Simulation summary

[PBEsol on HSE06 geometries] alpha-gallium(III) nitride, iron-on-gallium substitution next to a scandium-on-gallium substitution (FeGa–ScGa), charge +1, spin 2, about C1 symmetry, nucleus: Ga with 4 N at 1.93 to 2.01 Å, 3.15 Å from the atom with the most spin: C_Q(⁶⁹Ga) = 20.5 MHz, ∫(ρ↑ − ρ↓) dV over the atom's Voronoi cell = 0.007 electrons
[PBEsol on HSE06 geometries] beta-Ga2O3 (space group C2/m), Au on Ga's site, charge +1, spin 1/2, on the Ga site with 6 O at a mean 2.00 Å, about C1 symmetry, nucleus: Ga with 6 O at 1.91 to 2.15 Å, 3.13 Å from the atom with the most spin: C_Q(⁶⁹Ga) = 8.88 MHz, ∫(ρ↑ − ρ↓) dV over the atom's Voronoi cell = 0.000 electrons